First-principles data

1. NaBaFeAmO6 (F-43m, #216): r2SCAN+U magnetisation 0.69 T
2. Bi4NbO8Br (Pbcn, #60): r2SCAN energy above hull 0.0 meV/atom, cohesive energy 4.57 eV/atom, density 8.34 g/cm³, formation energy with spin-orbit coupling -1.613 eV/atom
3. ZrSe2 (I4/m, #87): r2SCAN r2SCAN gap without the coupling 0.93 eV [observed: ZrSe2 (P-3m1): band gap = 1.2 eV]
4. C5H13NO (P21/c): r2SCAN+rVV10 shifted to the HSE06 gap refractive index at long wavelengths 1.56, electronic permittivity 2.45, refractive index at 589 nm 1.58, birefringence at long wavelengths 0.017, birefringence at 589 nm 0.018, Abbe number 71
5. TaRuRh2 (P4/mmm, #123): r2SCAN field gradient Vzz (Ta) 1.35 ×10²¹ V/m², field gradient's asymmetry (Ta) 0.00, quadrupole coupling size (Ta) 104 MHz, highest NQR line (Ta) 22.2 MHz, field gradient Vzz (Ru) -1.88 ×10²¹ V/m², field gradient's asymmetry (Ru) 0.00
6. La2ScGe2 (Immm, #71): r2SCAN field gradient Vzz (La) -4.34 ×10²¹ V/m², field gradient's asymmetry (La) 0.05, quadrupole coupling size (La) 21.6 MHz, highest NQR line (La) 4.64 MHz, field gradient Vzz (Sc) 3.48 ×10²¹ V/m², field gradient's asymmetry (Sc) 0.27
7. Zr4BBr6 (Pbam): r2SCAN+rVV10 states at the Fermi level per eV per atom of its element (Zr 4d) 0.75, states at the Fermi level per eV per atom of its element (B 2p) 0.020, states at the Fermi level per eV per atom of its element (Br 4p) 0.022
8. La3Rh4Bi2Sb2 (P-3m1, #164): r2SCAN wavelength (dip in reflectance) 610 nm, reflectance (dip in reflectance) 45 %